Calculated properties

According to r2SCAN ΔSCF, amorphous 4:2:3 indium-gallium-zinc oxide (no defects, quench #2) (remark: such values missed their lab check; a learned potential made the glass) has a Δ[EB(O 1s) − EB(In 3d)] (mean binding energies, relative to crystalline In2O3) of 0.09 eV, an average O 1s − Ga 2p core-level binding energy difference minus that of crystalline β-Ga2O3 of -0.37 eV and a Δ[EB(O 1s) − EB(Zn 2p)] (mean binding energies, relative to crystalline ZnO) of -0.36 eV. At the HSE06 on r2SCAN geometries level, an O atom (bonded to 2 Ga and 1 Zn; 3.43 Å from the defect) at an O vacancy holding two H (charge +2; as one H on metal and a hydroxyl; the missing O was bonded to 2 Ga and 2 Zn; nearest metals Ga at 1.8 Å, Zn at 2.6 Å, Zn at 2.9 Å, Ga at 3.0 Å and Zn at 3.1 Å) in amorphous Ga-Zn-O with Ga:Zn = 1:1 (remark: such values missed their lab check; a learned potential made the glass) shows an electric quadrupole coupling constant C_Q of the O-17 nucleus of 7.08 MHz. At the HSE06 on r2SCAN+rVV10 geometries level, ZB AlN containing 16.7% gadolinium (cation basis) (fully relaxed Al40Gd8N48 supercell, one special quasi-random structure) (remark: not checked against measurements; 4f levels left out) shows a VBO vs. wurtzite phase, anion-site alignment of -0.06 eV and a conduction band edge position relative to the wurtzite conduction band edge, aligned at the anions of -0.53 eV. At the transition-state theory on HSE06-D3(BJ)//r2SCAN+rVV10 level, bis(cyclopentadienyl)dihydridomolybdenum adsorbed on AlN(0001), with NH2 on three in four of the top Al atoms and NH3 on the rest (1.00 nm² cell, gas at 10 Pa) (remark: not checked against measurements; the polar slab has an unscreened field) shows a log10(θ) at adsorption-desorption equilibrium for the intact molecule, 250 °C, reactions ignored of -6.6. At the LAK on r2SCAN geometries level, an O atom (bonded to 3 Ga; 3.12 Å from the defect) at interstitial H (charge +1; as a hydroxyl; nearest metals Ga at 2.4 Å, Ga at 2.5 Å, Ga at 2.8 Å, Ga at 3.3 Å and Ga at 3.3 Å) in amorphous Ga2O3 (remark: such values missed their lab check; a learned potential made the glass; includes a lasting rearrangement of the glass) shows an electric quadrupole coupling constant C_Q of the O-17 nucleus of 5.04 MHz. At the DFT (r2SCAN) level, L12 Pt3In (geometry optimized at the r²SCAN level) shows a Sharvin conductance per unit area through the (001) plane of 0.774 ×10¹⁵ S/m², a Sharvin conductance per unit area through the (110) plane of 0.759 ×10¹⁵ S/m² and a Sharvin conductance per unit area through the (111) plane of 0.772 ×10¹⁵ S/m². According to PBEsol (partly with r2SCAN force constants) + T-matrix and Boltzmann transport, substitutional B on the C site in 4H-silicon carbide (4H polytype, quasi-cubic (k) C site, neutral, 1 unpaired electron, 1e20 defects/cm³, 300 K, relaxation-time approximation) (remark: the same calculation in r2SCAN missed its lab check; leaves out scattering by the defect's spin or reorientation; rough, as its electronic state depends on the k-points; the force constants are rough; sensitive to a small gap between the defect's levels) has a phonon frequency at 50% cumulative lattice thermal conductivity of 3.7 THz and a phonon mean free path at 50% cumulative thermal conductivity of 810 nm. According to HSE06-D3(BJ)//r2SCAN+rVV10, the etch step (*Si)SiH2Cl → *SiCl + SiH2(g) (SiH2 leaving) on Si(111), with one H on each top Si atom (1.15 nm² cell) (remark: r2SCAN+rVV10 missed its lab check on barriers; a lower path may exist; the products lie above the transition state; the saddle covers only part of the step; the saddle may be that of another motion) has a forward barrier height ΔE‡ of 2.36 eV and an effective barrier (largest energy rise from an earlier to a later state along the pathway, including desorption) of 3.01 eV. At the HISS level, substitutional Li on the Hf site in m-hafnia (net spin moment: 0 μB for charge -1, 1 μB for charge -2, metastable defect configuration for charge -2) (remark: one charge is never the lowest (negative U); one vibration describes it poorly; from an extrapolated curve; such values missed their lab check) shows a mean number of phonons emitted (Huang–Rhys factor) on relaxing in charge state -1 from the charge -2 geometry of 39 and a mean number of phonons emitted (Huang–Rhys factor) on relaxing in charge state -2 from the charge -1 geometry of 120. At the DFT-PBEsol level, CaZrO3 with the perovskite structure ((111) layer biaxially strained by 0%, P21/c space group) (remark: not checked against measurements) shows an E(strained) − E(stress-free) of 11.7 meV per formula unit and a mean biaxial stress (negative if compressive) of 1.6 GPa. According to a collision-limit estimate on ωB97M(2)//PBE0-D3(BJ), the gas-phase reaction AlMe3 → AlMe2 + Me (remark: not checked against measurements) has a log10 of an upper bound on the high-pressure rate constant in s⁻¹ at 200 °C of -20.8, a log10 of an upper bound on the high-pressure rate constant in s⁻¹ at 300 °C of -14.0 and a log10 of an upper bound on the high-pressure rate constant in s⁻¹ at 400 °C of -9.2. At the HSE06-D3(BJ) on r2SCAN+rVV10 geometries level, an isolated H2O molecule on defect-free, free-standing hexagonal bilayer SiO2 (in its well within the opening) shows a theoretical band gap at Γ for a periodic sheet of 84 atoms of 7.35 eV. According to r2SCAN+rVV10, BuNH2 adsorbed on TiN(111), with a full layer of O in the places of the next N, and H on one O in three (coverage 1.08 × 10¹⁴ cm⁻², molecular state) (remark: not checked against measurements; an idealized termination; at best metastable, as a reacted form is lower in r2SCAN+rVV10) has an energy of adsorption, negative when adsorption is favorable of -1.14 eV. At the hybrid DFT (HSE06) level, a Si dangling bond (backed by two N and one O) near the interface of Si2N2O on Si(001) (3.5 Å into the amorphous Si2N2O from interface 1, total charge 0, reaction: Si• + HCl → Si-Cl + H) (remark: one path at one site in one model; an end point may not be fully relaxed; the path dips below its start; the products have a lower arrangement; not checked against measurements) shows a reaction energy of 0.14 eV. At the rev-vdW-DF2//PBE0-D3(BJ) level, the gas-phase reaction Ir(hfac)(CO)2 → Ir(CO)2 + hfac (hfac: hexafluoroacetylacetonate) (remark: not checked against measurements; spin-orbit coupling is treated only roughly) shows an enthalpy of reaction at 298 K of 464.7 kJ/mol. At the LAK level, interstitial N in a stack of amorphous HfO2 between Pt(111) electrodes (0.9 Å from the electrode's outer plane at interface 1, 9.9×10¹³ per cm²) (remark: one site in one model; run without spin; not checked against measurements) shows a formation energy at the metal gate Fermi level, chemical potential from N2 molecules of 0.84 eV.